Simulation summary

When a Li dopant on a W site (LiW) in orthorhombic WP₂ (Cmc2₁) (8.33% Li) is calculated with r2SCAN, the density of states within about 0.4 eV of the Fermi level is 0.204 states/eV per atom. We ran r2SCAN on an Al dopant on a Pd site (AlPd) (4-fold site) in trigonal Pd₂Si (P31m) (1 in 18) and found that its lattice constant a is 6.584 Å, its lattice constant c is 3.423 Å, its mean distance from the doped site to its 4 nearest neighbours is 2.602 Å and its change in volume per atom is 0.696 %. When the (10-10) surface of BaZn (P63/mmc) (12.0 Å film) is calculated with r2SCAN+SOC, the work function is 2.53 eV. We ran HSE06 on neutral interstitial O (Oᵢ) in monoclinic Ba₂SrReO₆ (C2/m) (30-atom cell) and found that its density of states within about 0.4 eV of the Fermi level is 0.240 states/eV per atom.